Calculations on K2NpGeSe4 (P2/m) with r2SCAN+rVV10 yield a maximum spin moment within an atomic sphere of 3.08 μB.